rev-vdW-DF2 predicts that TaWS4 [P-6m2] (remark: without LO-TO splitting) has a highest phonon wavenumber at q = 0 (without LO–TO splitting) of 412 cm⁻¹.

SevenNet-0 (machine-learned potential) predicts that AgPdNi2Si4 [Pm] (remark: doubtful: it relaxed to a cell whose proportions differ from the given one's by over 8%; without LO-TO splitting) has a highest phonon wavenumber at q = 0 (without LO–TO splitting) of 368 cm⁻¹.

MACE-MPA-0 (machine-learned potential) gives InGa2Al3P6 [P31m] (remark: without LO-TO splitting) a highest phonon wavenumber at q = 0 (without LO–TO splitting) of 400 cm⁻¹.

PET-OMAD-S (machine-learned potential) predicts that B2 AlPd [Pm-3m] (remark: without LO-TO splitting) has a highest phonon wavenumber at q = 0 (without LO–TO splitting) of 236 cm⁻¹.

DFT (PBEsol) gives fluorite-type PtAl2 [Fm-3m] (+1% biaxial strain in the (001) plane) (remark: without LO-TO splitting) a highest phonon wavenumber at q = 0 (without LO–TO splitting) of 308 cm⁻¹.

PET-OMat-S (machine-learned potential) predicts that NiPdCu2In2 [P-6m2] (remark: without LO-TO splitting) has a highest phonon wavenumber at q = 0 (without LO–TO splitting) of 210 cm⁻¹.

SevenNet-0 (machine-learned potential) gives Pd2Ni6Ge7Si [Pm] (remark: without LO-TO splitting) a highest phonon wavenumber at q = 0 (without LO–TO splitting) of 349 cm⁻¹.

SevenNet-0 (machine-learned potential) gives PtCuAl2 [Cm] (remark: without LO-TO splitting) a highest phonon wavenumber at q = 0 (without LO–TO splitting) of 351 cm⁻¹.

DFT (PBEsol) predicts that CaSrHf2O6 [Amm2] (remark: without LO-TO splitting) has a highest phonon wavenumber at q = 0 (without LO–TO splitting) of 814 cm⁻¹.

SevenNet-0+D3(BJ) (machine-learned potential) predicts that GaSbSe2Te [R3m] (remark: without LO-TO splitting) has a highest phonon wavenumber at q = 0 (without LO–TO splitting) of 193 cm⁻¹.

DFT (PBEsol) predicts that rutile SnO2 [P42/mnm] (-1.5% uniaxial strain along [001]) (remark: without LO-TO splitting) has a highest phonon wavenumber at q = 0 (without LO–TO splitting) of 736 cm⁻¹. In experiments on unstrained SnO2 (rutile, P42/mnm), the highest zone-centre phonon is 776 cm⁻¹ (B2g Raman).

r2SCAN meta-GGA predicts that In2AlP2Sb [I-4m2] (+0.75% biaxial strain in the (001) plane) (remark: without LO-TO splitting) has a highest phonon wavenumber at q = 0 (without LO–TO splitting) of 373 cm⁻¹.

DFT (PBEsol) predicts that CdZn3SeTe3 [P3m1] (at 4.5 GPa) (remark: without LO-TO splitting) has a highest phonon wavenumber at q = 0 (without LO–TO splitting) of 219 cm⁻¹.

PET-OMat-S (machine-learned potential) predicts that CoNiGeSi [Pmm2] (remark: doubtful: it relaxed to a cell whose proportions differ from the given one's by over 8%; without LO-TO splitting) has a highest phonon wavenumber at q = 0 (without LO–TO splitting) of 341 cm⁻¹.

GFN1-xTB (tight binding) gives Al5GaP6 [P31m] (+1.6% biaxial strain in the (0001) plane) (remark: without LO-TO splitting) a highest phonon wavenumber at q = 0 (without LO–TO splitting) of 366 cm⁻¹.

SevenNet-l3i5 (machine-learned potential) gives Sr3HfZr2O9 [Cmmm] (remark: without LO-TO splitting) a highest phonon wavenumber at q = 0 (without LO–TO splitting) of 795 cm⁻¹.